First-principles data

[optB88-vdW on rev-vdW-DF2 geometries] bare α-Al2O3(0001), ordered monolayer of the thiol C6H5F9S (R-SH → RS* + H*, R = 1H,1H,2H,2H-perfluorohexyl, H* on a surface anion), 3.41 molecules per nm², 2 per cell (remark: this kind of calculation missed its lab check; such changes were mostly too negative): change in work function after coating, taken as the vacuum-level step with band bending neglected = 1.14 eV
[optB88-vdW on rev-vdW-DF2 geometries] clean W(110) single-crystal surface, ordered monolayer of the amine C18H39N (R-NH2 → RNH2*, R = octadecyl), 4.72 molecules per nm², 1 per cell (remark: this kind of calculation missed its lab check; such changes were mostly too negative; noisy by about 0.05 eV): work function shift relative to the uncoated surface = -2.93 eV
[rev-vdW-DF2] clean Cu(111) single-crystal surface, ordered monolayer of the carboxylic acid C7HF5O2 (R-COOH → RCOO* + ½ H2, R = pentafluorophenyl), 2.6 molecules per nm², 1 per cell (remark: this kind of calculation missed its lab check; such changes were mostly too negative): work function shift relative to the uncoated surface = 0.24 eV
[BEEF-vdW on rev-vdW-DF2 geometries] clean Mo(110) single-crystal surface, ordered monolayer of the thiol C10H5F17S (R-SH → RS* + ½ H2, R = 1H,1H,2H,2H-perfluorodecyl), 3.58 molecules per nm², 1 per cell (remark: this kind of calculation missed its lab check; such changes were mostly too negative): work function shift relative to the uncoated surface = 0.12 eV
[r2SCAN+rVV10 on rev-vdW-DF2 geometries] pristine (-111) facet of monoclinic-phase HfO2, ordered monolayer of the sulfonic acid C18H38O3S (R-SO3H → RSO3* + H*, R = octadecyl, H* on a surface anion), 2.29 molecules per nm², 1 per cell (remark: this kind of calculation missed its lab check; such changes were mostly too negative): change in work function after coating, taken as the vacuum-level step with band bending neglected = -1.29 eV
[rev-vdW-DF2] TiO2 (anatase, (101) surface, no adsorbates), ordered monolayer of the alcohol C12H26O (R-OH → RO* + H*, R = dodecyl, H* on a surface anion), 5.17 molecules per nm², 2 per cell (remark: this kind of calculation missed its lab check; such changes were mostly too negative; protons moved, so the layer isn't quite the equation's product): change in work function after coating, taken as the vacuum-level step with band bending neglected = -1.82 eV